DFT results

DFT-r2SCAN gives Hf3Rh (P4/mmm, tetragonal) a plasma frequency of 4.20 eV, a rms Fermi velocity of 3.73 ×10⁵ m/s, a resistivity times mean free path of 11.1 ×10⁻¹⁶ Ω m², a lowest plasma frequency of 3.93 eV, a highest plasma frequency of 4.33 eV and a resistivity times mean free path along best axis of 10.6 ×10⁻¹⁶ Ω m².
DFT-r2SCAN predicts that Rb2SrSnO4 (I-4) has a mean Bader charge (Rb) of 0.84 e, a mean Bader charge (Sr) of 1.58 e, a mean Bader charge (Sn) of 2.30 e and a mean Bader charge (O) of -1.39 e.
r2SCAN+rVV10 gives CaSb2Te4 (R-3m) a nearest neighbours (Sb–Te) of 3.00 Å and a nearest neighbours (Ca–Te) of 3.15 Å.
DFT-r2SCAN predicts that Hf2ZrNiPd3As4 (Pm, monoclinic) has an electrons per atom (filled shells, Pd 4d) of 9.2, a band centre from the Fermi level (filled shells, Pd 4d) of -3.74 eV, an electrons per atom (filled shells, As 4s) of 1.5, a band centre from the Fermi level (filled shells, As 4s) of -12.13 eV, an electrons per atom (filled shells, As 4p) of 3.7 and a band centre from the Fermi level (filled shells, As 4p) of -4.24 eV.
DFT-r2SCAN predicts that CrNi5Ir2 (Pbam, orthorhombic) has a mean Bader charge (Cr) of 0.89 e, a mean Bader charge (Ni) of 0.08 e and a mean Bader charge (Ir) of -0.65 e.
r2SCAN+rVV10 predicts that C28H18Eu2N4O16S2 (P-1, triclinic) has a nearest neighbours (O–S) of 1.45 Å and a nearest neighbours (Eu–O) of 2.32 Å.
DFT-r2SCAN gives Cu2MgSi4O12 (P-1, triclinic) an elastic constant (C44) of 48.6 GPa, an elastic constant (C55) of 74.8 GPa, an elastic constant (C66) of 70.0 GPa, an elastic constant (C14) of -18.3 GPa, an elastic constant (C15) of -24.3 GPa and an elastic constant (C16) of 56.4 GPa.
DFT-HSE06 gives Ag2CuPdF6 (P2_1/c, monoclinic) a calculated band gap of 3.42 eV.